Q: What does r2SCAN meta-GGA give for KLi2CuO2 (space group I4mm, tetragonal)?
A: The net spin moment is 0.00 μB per atom.

Q: What does DFT (PBEsol) give for LiSi (space group I41/a)?
A: The ρ is 1.90 g/cm³ and the electronic density of states at the Fermi level N(EF) is 0.05 per eV per atom.
As measured, LiSi (I41/a) has a density of 1.852 g/cm³.